[r²SCAN] La6Au5Sn in #65: mean Bader charge (La) = 1.46 e, mean Bader charge (Au) = -1.49 e, mean Bader charge (Sn) = -1.31 e